1. reaction TaF* + H* → Ta* + HF* on N-terminated ε-TaN(10-11): harmonic transition-state theory on optB88-vdW//rev-vdW-DF2 (remark: the same calculation in rev-vdW-DF2 missed its lab check on barriers; freeing the products takes more than this barrier; a reactant or product has no intact minimum) log10 of the forward reaction rate per site in s⁻¹ at unit coverages and 200 °C -25.2, log10 of the forward reaction rate per site in s⁻¹ at unit coverages and 300 °C -18.4, log10 of the forward reaction rate per site in s⁻¹ at unit coverages and 400 °C -13.6
2. a-In–Ga–Zn–O with cation ratio In:Ga:Zn = 1:1:4, O atom (bonded to 1 In, 1 Ga and 1 Zn at 1.81 to 2.14 Å), undefected host, quenched structure no. 3: LAK on r²SCAN geometries (remark: such values missed their lab check; a learned potential made the glass) ¹⁷O C_Q 4.72 MHz